Computed values

HSE06 predicts that CaLaTeSe (P4/mmm) (1 + 1 superlattice) has a DOS near E_F (about ±0.4 eV) of 0.306 states/eV per atom. LDA gives tetragonal RhAl₂Cu₂ (P4/m) (superlattice period 1 + 1) a DOS near E_F (about ±0.4 eV) of 0.381 states/eV per atom. rev-vdW-DF2 predicts that monoclinic GePoS (P2₁/m) has a DOS near E_F (about ±0.4 eV) of 0.503 states/eV per atom. mTASK predicts that cubic Cu₃AsSe₄ (P4̄3m) has a DOS near E_F (about ±0.4 eV) of 0.383 states/eV per atom. r2SCAN predicts that TaCo2 (Cmmm) has a DOS near E_F (about ±0.4 eV) of 0.589 states/eV per atom. LDA predicts that rhombohedral GaAlO₂ (R3̄m) has a DOS near E_F (about ±0.4 eV) of 0.036 states/eV per atom. PBEsol predicts that tetragonal Mn₂Mo₂Fe (P4/n) (superlattice period 2 + 2) has a DOS near E_F (about ±0.4 eV) of 1.147 states/eV per atom, a spin polarisation in the vicinity of the Fermi level of 36.18 % and a maximum site-projected spin moment of 1.909 μ_B. MGGAC predicts that Ta2Ni3 (P4/nmm) has a DOS near E_F (about ±0.4 eV) of 0.473 states/eV per atom. HSE06 predicts that orthorhombic Y₂NiRh (Pmma) (superlattice period 1 + 1) has a DOS near E_F (about ±0.4 eV) of 0.420 states/eV per atom. SCAN+rVV10 gives L10 VRh a DOS near E_F (about ±0.4 eV) of 1.011 states/eV per atom. BEEF-vdW gives orthorhombic TiNbMoCu (Pmmm) (superlattice period 1 + 1) a DOS near E_F (about ±0.4 eV) of 0.912 states/eV per atom. HSE06 predicts that Ba2CuO3 (Immm) has a DOS near E_F (about ±0.4 eV) of 0.090 states/eV per atom. r2SCAN gives CrMoP2 (P-3m1) (1 + 1 superlattice) a DOS near E_F (about ±0.4 eV) of 0.504 states/eV per atom. r2SCAN predicts that cubic BaScN₃ (Pm3̄m) has a DOS near E_F (about ±0.4 eV) of 1.063 states/eV per atom. HSE06 predicts that hexagonal BaSrAu₂Si₂ (P6̄m2) (superlattice period 2 + 2) has a DOS near E_F (about ±0.4 eV) of 0.469 states/eV per atom. r2SCAN gives BaAg2ZnSi (Imm2) a DOS near E_F (about ±0.4 eV) of 0.320 states/eV per atom.